Computed values

* ScMnF$_5$ (C2/c, #15): GGA-PBEsol theoretical largest energy gap near the Fermi level 2.408 eV, theoretical E$_{LUMO}$ − E$_{HOMO}$ 2.408 eV
* CuBC$_4$N$_4$ (copper(I) tetracyanoborate) (P$\bar{4}$3m, #215), $\mathrm{Al_{N}}$ center, 1 of 16 replaced: DD-r2SCANH theoretical largest energy gap near the Fermi level 4.165 eV, theoretical E$_{LUMO}$ − E$_{HOMO}$ 4.165 eV, M$_{tot}$ per cell 2 μB, largest local magnetic moment (spin contribution) 0.819 μB
* Ga$_4$Al$_2$P$_5$As (P3m1, #156), neutral $\mathrm{V_{Ga}}$ center (site 2 of 4), 36 atoms/cell: DD-RSH-CAM (remark: doubtful: the moment doesn't fit the electron count, so bands are partly filled on this k-mesh) theoretical largest energy gap near the Fermi level 0.857 eV, theoretical E$_{LUMO}$ − E$_{HOMO}$ 0.000 eV, M$_{tot}$ per cell 1.5 μB, largest local magnetic moment (spin contribution) 0.301 μB
* Si (silicon) (C2/m, #12), $\mathrm{Al_{Si}}$ center (site 1 of 4), 3.12% Al doping: HSE06 hybrid DFT theoretical largest energy gap near the Fermi level 0.648 eV, theoretical E$_{LUMO}$ − E$_{HOMO}$ 0.000 eV; vs experiment: undoped Si (crystalline, Fd-3m): band gap = 1.1 eV
* HfS$_3$ (hafnium trisulfide) (P2$_1$/m, #11): optB88-vdW theoretical largest energy gap near the Fermi level 1.125 eV, theoretical E$_{LUMO}$ − E$_{HOMO}$ 1.125 eV; vs experiment: optical gap = 2.8 eV (ZrSe3 type, optical absorption)
* Al4CO4 (Cmc21), Co substituting for Al (site 3 of 3), 1 in 16: GGA-PBEsol (remark: doubtful) theoretical largest energy gap near the Fermi level 1.155 eV
* yttrium orthoaluminate perovskite: TASK theoretical largest energy gap near the Fermi level 7.149 eV, theoretical E$_{LUMO}$ − E$_{HOMO}$ 7.149 eV
* InGa$_7$P$_7$As (Cm, #8), neutral $\mathrm{Ga_{P}}$ center (site 1 of 4), 32 atoms/cell: r2SCAN+D4 theoretical largest energy gap near the Fermi level 1.176 eV, theoretical E$_{LUMO}$ − E$_{HOMO}$ 0.000 eV
* V$_2$Ti$_2$O$_7$ (C2/m, #12), $\mathrm{Fe_{Ti}}$ center, 1 of 6 replaced: HSE06 hybrid DFT (remark: doubtful: the run may have ended in a false, metastable or unconverged electronic or spin state) theoretical largest energy gap near the Fermi level 0.774 eV, theoretical E$_{LUMO}$ − E$_{HOMO}$ 0.774 eV, M$_{tot}$ per cell 14 μB, largest local magnetic moment (spin contribution) 3.116 μB
* Rb$_3$WO$_3$F$_3$ (R3, #146), $\mathrm{As_{O}}$ center, 1 of 9 replaced: HSE06 hybrid DFT (remark: doubtful) theoretical largest energy gap near the Fermi level 1.345 eV
* Ga$_6$P$_3$As$_2$Sb (Cm, #8): HSE06 hybrid DFT theoretical largest energy gap near the Fermi level 1.036 eV, theoretical E$_{LUMO}$ − E$_{HOMO}$ 1.036 eV
* TiRuAl$_2$ (F$\bar{4}$3m, #216), $\mathrm{Zr_{Ti}}$ center, 1 of 16 replaced: GGA-PBEsol theoretical largest energy gap near the Fermi level 0.440 eV, theoretical E$_{LUMO}$ − E$_{HOMO}$ 0.440 eV
* In$_4$Ga$_3$AlSb$_8$ (Cm, #8), neutral $\mathrm{In_{Ga}}$ center (site 3 of 3), 32 atoms/cell: HISS+SOC theoretical largest energy gap near the Fermi level 0.395 eV, theoretical E$_{LUMO}$ − E$_{HOMO}$ 0.395 eV
* Cd4ZnSeTe4 (Cm), neutral Te vacancy (site 1 of 4), 30-atom cell: GW (G0W0 from r2SCAN) theoretical largest energy gap near the Fermi level 1.468 eV, theoretical E$_{LUMO}$ − E$_{HOMO}$ 1.468 eV
* WO$_3$ (tungstic oxide) (P2$_1$2$_1$2$_1$, #19): r2SCAN meta-GGA theoretical largest energy gap near the Fermi level 2.196 eV, theoretical E$_{LUMO}$ − E$_{HOMO}$ 2.196 eV; vs experiment: WO3 (phase not stated): band gap = 2.8 eV (indirect, approximate)
* monoclinic lanthanum tantalate, $\mathrm{Ba_{La}}$ center, 1 of 4 replaced: HSE06 hybrid DFT theoretical largest energy gap near the Fermi level 2.584 eV, theoretical E$_{LUMO}$ − E$_{HOMO}$ 2.220 eV, M$_{tot}$ per cell 1 μB, largest local magnetic moment (spin contribution) 0.563 μB
* Ag2Ga2STe3 (C2), Sb substituting for Te (site 1 of 2), 1 in 12: r2SCAN meta-GGA theoretical largest energy gap near the Fermi level 0.483 eV, theoretical E$_{LUMO}$ − E$_{HOMO}$ 0.231 eV
* rhombohedral BiFeO3 (R3c), Rh substituting for Bi, 1 in 8: HSE06 hybrid DFT theoretical largest energy gap near the Fermi level 3.080 eV, theoretical E$_{LUMO}$ − E$_{HOMO}$ 3.080 eV, M$_{tot}$ per cell 0.000 μB, largest local magnetic moment (spin contribution) 4.074 μB
* cadmium tin phosphide chalcopyrite, $\mathrm{Se_{Sn}}$ center, 1 of 8 replaced: HSEsol+SOC theoretical largest energy gap near the Fermi level 0.666 eV, theoretical E$_{LUMO}$ − E$_{HOMO}$ 0.666 eV; vs experiment: undoped CdSnP2 (I-42d): band gap = 1.23 eV (77 K, direct, A transition, photoluminescence)
* Ba2La2NiTe2O12 (R-3), neutral O vacancy (next to 1 Te), 38-atom cell: DD-r2SCANH theoretical largest energy gap near the Fermi level 3.646 eV, theoretical E$_{LUMO}$ − E$_{HOMO}$ 3.646 eV, M$_{tot}$ per cell 4 μB, largest local magnetic moment (spin contribution) 1.780 μB
* InAl$_3$N$_3$P (Pm, #6), $\mathrm{Sb_{P}}$ center, 1 of 4 replaced: HSE06 hybrid DFT theoretical largest energy gap near the Fermi level 0.804 eV
* CdZn$_2$S$_2$Se (Cm, #8): HSE06 hybrid DFT theoretical largest energy gap near the Fermi level 2.331 eV, theoretical E$_{LUMO}$ − E$_{HOMO}$ 2.331 eV
* ZrSn4S7Se3 (P3m1): DD-r2SCANH theoretical largest energy gap near the Fermi level 1.528 eV, theoretical E$_{LUMO}$ − E$_{HOMO}$ 1.528 eV
* CdSnO$_2$ (P1, #1), neutral $\mathrm{V_{O}}$ center (next to 3 Cd and 1 Sn), 24 atoms/cell: HSE06+D3(BJ) theoretical largest energy gap near the Fermi level 1.426 eV, theoretical E$_{LUMO}$ − E$_{HOMO}$ 1.426 eV